Simulation summary

[HISS] an O vacancy near the interface of amorphous ZrO2 on amorphous Al2O3, 1.8 Å into the amorphous ZrO2 from interface 1, total charge 0, reaction: the O vacancy + H2 → 2 H on its cations (remark: one path at one site in one model; not checked against measurements): energy change from the isolated neutral site and gaseous H2 to the final state = -1.21 eV